{"compound": "LaB2C (0001)", "space_group": "R-3m", "method": "PBEsol", "work function [eV]": 2.2}
{"compound": "Th4ZrAgIn2", "space_group": "I4/mcm", "system": "(321) surface", "method": "r²SCAN", "work function [eV]": 3.6}
{"compound": "CaAu3Al7 (10-10)", "space_group": "R-3c", "method": "r²SCAN", "work function [eV]": 4.0}
{"compound": "LiNi2Sn2 (02-21)", "space_group": "P-3m1", "system": "no spin", "method": "r²SCAN", "work function [eV]": 4.0}